First-principles data

monoclinic AlGa₂AsSe₃ (Cm, No. 8), Ge_Al center, 1 in 6; HSE06; theoretical largest eigenvalue gap in the neighborhood of the Fermi level 0.822 eV; theoretical energy separation between the highest filled and lowest empty states 0.000 eV
Heusler MnCo2Si (Fm-3m); LDA; average DOS within approximately ±0.4 eV of the Fermi level 0.529 states/eV per atom; degree of spin polarisation around EF 20.69 %; largest on-site spin moment 2.864 μ_B; vs experiment: ordered moment 3.6 μB (L21, for Mn)